Simulation summary

At the r2SCAN level, Sb in place of Si at the interface of TiSi(001) on Si(111) (1.95×10¹⁴ per cm²) (remark: the Fermi level reaches a band edge; an idealized interface; this method failed its lab check) shows a ΔφBn, doped minus clean interface of -0.23 eV.
At the r²SCAN with HSE06 band edges level, a-HfSiO4 covered by RhTa (remark: a learned potential made the glass; doubtful) shows a p-SBH of 4.497 eV.
At the r²SCAN+rVV10 with HSE06 band edges level, F-43m GaP(100) on Pbcn Rh2O3(100) shows a valence band offset Ev(GaP) − Ev(Rh2O3) of 0.81 eV and a conduction band offset Ec(GaP) − Ec(Rh2O3) of 0.46 eV.
According to r²SCAN+rVV10 with HSE06 band edges, the trigonal Tm2O2S(0001)/orthorhombic Sr2Si(001) interface (remark: 4f levels left out) has a valence band offset Ev(Tm2O2S) − Ev(Sr2Si) of -2.75 eV and a conduction band offset Ec(Tm2O2S) − Ec(Sr2Si) of 0.59 eV.
According to r²SCAN with HSE06 band edges, crystalline Mo3NbC4 on amorphous ZrO2 (remark: a learned potential made the glass; doubtful) has a p-SBH of 3.745 eV.
At the r²SCAN with HSE06 band edges level, the Hf3Si2/Si(001) interface, with Pd segregation (remark: this method failed its lab check) shows an n-SBH of 0.36 eV and a p-SBH of 0.76 eV.
According to r²SCAN+rVV10 with HSE06 band edges, a cementite-type Cr3C(010) contact to hexagonal perovskite Ba5Nb4O15(0001) (remark: this method failed a lab check: a barrier's change between two metals on one substrate) has an n-SBH of 0.27 eV and a p-SBH of 3.83 eV.
At the r²SCAN with HSE06 band edges level, crystalline MoWN2 on amorphous HfSiO4 (remark: a learned potential made the glass; doubtful) shows a p-SBH of 4.061 eV.
According to r²SCAN+rVV10, a NiAl(110)/LiF(001) (rock salt type) stack has an interfacial spacing d of 2.30 Å.
According to r²SCAN+rVV10 with HSE06 band edges, the pyrochlore La2Zr2O7(110)/spinel MgSc2S4(110) interface has a valence band offset Ev(La2Zr2O7) − Ev(MgSc2S4) of -1.29 eV and a conduction band offset Ec(La2Zr2O7) − Ec(MgSc2S4) of 1.65 eV.
According to r²SCAN+rVV10 with HSE06 band edges, Fm-3m PtIn2(110) on P-3m1 Rb2PtC2(11-20) (remark: this method failed a lab check: a barrier's change between two metals on one substrate) has an n-SBH of 0.84 eV and a p-SBH of 0.65 eV.
According to HSE06, interfacial boron impurity on silicon lattice sites, NiSi2(110) on Si(110) (areal density 1.59 × 10¹⁴ cm⁻²) (remark: a nearly equal site gives another shift; an idealized interface; the same calculation in r2SCAN failed its lab check) has an electron SBH of 0.89 eV and a hole Schottky barrier height of 0.26 eV.